r2SCAN meta-GGA predicts that Si-site N at the Si-core 90° partial (Shockley type, basal plane) in SiC (P6₃mc, #186) (4H polytype, Burgers vector 1/3⟨1-100⟩, line along ⟨11-20⟩, glide plane (0001), core structure: glide set, with the single-period reconstruction, one defect per 12.3 Å of line) has a distance between nitrogen and its closest atom in the bulk, charge +1 of 1.67 Å and a Löwdin charge of N in the bulk, charge state +1 of 0.05 e.
r2SCAN meta-GGA gives N_As at the As core of the 30° Shockley partial dislocation in GaAs (F4̄3m, #216) (Burgers vector 1/6⟨112⟩, line along ⟨110⟩, glide plane (111), core structure: glide set, with its core atoms paired along the line, one defect per 16.0 Å of line) a distance between nitrogen and its closest atom in the bulk, charge 0 of 2.07 Å, a Löwdin charge of N in the bulk, charge state 0 of -0.71 e and a V_rel in bulk (charge state 0) of -29.3 Å3.